GFN1-xTB (tight binding) gives neutral F at an interstitial site in B4 Ga1 P5 (Imm2, orthorhombic) (30 atoms per supercell) (remark: doubtful) a theoretical width of the largest electronic gap close to EF of 0.749 eV.

r²SCAN predicts that a neutral C monovacancy (next to 6 Ti) in C2 Hf1 N1 Ti2 (P3m1, trigonal) (54 atoms per supercell) has a mean density of states in a window of roughly ±0.4 eV centred on EF of 0.235 states/eV per atom.

r²SCAN gives a K atom occupying a Ba lattice site in langasite-type Ba₃Ga₃Si₂NbO₁₄ (1-in-6 replacement) a total spin magnetic moment of the cell of 1 Bohr magnetons and a largest local magnetic moment (spin contribution) of 0.432 Bohr magnetons.

SevenNet-l3i5 (machine-learned potential) predicts that Zr3MnAl3Si2 (P-62m) has a lowest optical-branch frequency at the BZ center (negative for an imaginary mode) of 111.2 cm⁻¹.

GGA-PBEsol gives the In1 Pt1 Rh2(100) surface (I4/mmm, tetragonal) (6.0-Å-thick slab) a γ_surf of 1.89 J m⁻².

r²SCAN gives Al6As5Sb (R3) a unit-cell edge length a of 7.034 Å and a cell length c of 20.07 Å.

HSE predicts that the Ge2 Mo1 Ti2(101) surface (P4/mbm, tetragonal) (12.3-Å-thick slab) (remark: doubtful: it includes the strain energy of another functional's geometry) has a γ_surf of 2.30 J m⁻².

HSE gives the (11-20) surface of MgCd3STe3 (P3m1) (6.7 Å film) an ionization potential (IP) of 5.98 eV.

PET-OMAD-S (machine-learned potential) gives the Rh2 Ru1(001) surface (I4/mmm, tetragonal) (17.0-Å-thick slab) a γ_surf of 2.37 J m⁻².

GGA-PBEsol gives the Rh1 Ti2(110) surface (I4/mmm, tetragonal) (10.7-Å-thick slab) a work function Φ of 4.19 eV.

HSE predicts that Cd5Hg3Te8 (P-4) has a formation energy per atom of -0.48 eV/atom.

GGA-PBEsol gives the Al1 Hf8(110) surface (I4/mmm, tetragonal) (13.2-Å-thick slab) a γ_surf of 2.02 J m⁻².